Fe6AlSn (space group P4/mmm) | r²SCAN | saturation magnetic polarisation Js 1.71 T | spin polarization at the Fermi level -33 %
CuMnIn4S8 (space group R3m, rhombohedral) | r²SCAN | saturation magnetic polarisation Js 0.16 T | spin polarization at the Fermi level 100 %
La6YMg2 (space group Fmmm, orthorhombic) | r²SCAN | saturation magnetic polarisation Js 0.053 T | spin polarization at the Fermi level -16 %
La5Ge3 (space group P63/mcm, hexagonal) | r²SCAN | saturation magnetic polarisation Js 0.12 T | spin polarization at the Fermi level 39 %
Y3Fe8Co (space group R-3m, rhombohedral) | r²SCAN | saturation magnetic polarisation Js 1.18 T | spin polarization at the Fermi level -48 %
YSc4Si4 (space group P212121) | r²SCAN | saturation magnetic polarisation Js 0.082 T | spin polarization at the Fermi level 29 %
Na2PuCl5 (space group Cmcm) | r²SCAN+rVV10 | saturation magnetic polarisation Js 0.24 T
Mn4O7 (space group P-1, triclinic) | r²SCAN+U | saturation magnetic polarisation Js 1.48 T
Mg2Co3Sn (space group P63/mmc, hexagonal) | r²SCAN | saturation magnetic polarisation Js 0.59 T | spin polarization at the Fermi level -13 %
SrLa3Cu2O8 (space group Amm2, orthorhombic) | r²SCAN | saturation magnetic polarisation Js 0.063 T | spin polarization at the Fermi level -90 %
Eu2GdOsO6 (space group R-3, rhombohedral) | r²SCAN | saturation magnetic polarisation Js 1.52 T
Pd8Pt (space group I4/mmm) | r²SCAN | saturation magnetic polarisation Js 0.29 T | spin polarization at the Fermi level -54 %